DFT results

With r2SCAN, we obtain for CrMn6GaN2 [P4/mmm] a net moment of 1.02 μB/atom.
With r2SCAN, we obtain for La6Fe2Zn [Immm] a net moment of 0.02 μB/atom.
With r2SCAN, we obtain for PaPuO6 [I4/m] a net moment of 0.00 μB/atom.
Calculations on Li2MgPuO4 [I-4m2] with r2SCAN+U yield a net moment of 0.00 μB/atom.
Calculations on Sc2Fe5SnB2 [P4/mbm] with r2SCAN yield a net moment of 0.00 μB/atom.
Calculations on RbPtPaSe3 [Cmcm] with r2SCAN+rVV10 yield a net moment of 0.00 μB/atom.
With r2SCAN+U, we obtain for Fe(SO4)2 [P1] a net moment of 0.06 μB/atom.
With r2SCAN+rVV10, we obtain for HgVSe2 [P6_3/mmc] a net moment of 0.00 μB/atom.
With r2SCAN+U, we obtain for Ba3Fe2AlO9 [P-3m1] a net moment of 0.59 μB/atom.
Calculations on C11H14CuN4O7 [P-1] with r2SCAN+rVV10 yield a net moment of 0.00 μB/atom.
Calculations on tetragonal TiRh with r2SCAN yield a net moment of 0.00 μB/atom.
Calculations on NaTlMnBr4 [P2_1/m] with r2SCAN+U+rVV10 yield a net moment of 0.00 μB/atom.
Calculations on FeCuZn6 [P4/mmm] with r2SCAN yield a net moment of 0.00 μB/atom.
Calculations on FePd7 [I4/mmm] with r2SCAN yield a net moment of 0.72 μB/atom.
With r2SCAN, we obtain for Ca2NiCuN [P4/mmm] a net moment of 0.00 μB/atom.
With r2SCAN, we obtain for NbVGa [Imma] a net moment of 0.00 μB/atom.
Calculations on Ba4Co2Se4I5 [I4/m] with r2SCAN+rVV10 yield a net moment of 0.07 μB/atom.
Calculations on Ba8Sc [I4/mmm] with r2SCAN yield a net moment of 0.00 μB/atom.
Calculations on TiTaZn2 [P4/mmm] with r2SCAN yield a net moment of 0.22 μB/atom.
Calculations on InCr5S8 [C2/m] with r2SCAN yield a net moment of 0.00 μB/atom.
With r2SCAN, we obtain for Ba2LaRhO6 [Fm-3m] a net moment of 0.20 μB/atom.
With r2SCAN, we obtain for Na2CrSe3 [C2/m] a net moment of 0.34 μB/atom.
Calculations on Cr2Ni6Ir [Fmmm] with r2SCAN yield a net moment of 0.00 μB/atom.
Calculations on AgZrTeO6 [C2/c] with r2SCAN yield a net moment of 0.00 μB/atom.
With r2SCAN, we obtain for VCuZn [I4mm] a net moment of 0.00 μB/atom.
Calculations on RbPdTeO6 [P312] with r2SCAN yield a net moment of 0.11 μB/atom.
Calculations on Tl3NpSb2Se6 [C2/m] with r2SCAN+rVV10 yield a net moment of 0.00 μB/atom.
Calculations on FrRa2Ni2F9 [R3m] with r2SCAN+U yield a net moment of 0.00 μB/atom.
Calculations on Ti2Te3 [P-31c] with r2SCAN+rVV10 yield a net moment of 0.17 μB/atom.
With r2SCAN, we obtain for Ag3Pd3RhO8 [P-1] a net moment of 0.06 μB/atom.
With r2SCAN, we obtain for LiEu2IrO6 [P2_1/c] a net moment of 1.00 μB/atom.
With r2SCAN+U, we obtain for CrNpF6 [R-3] a net moment of 0.88 μB/atom.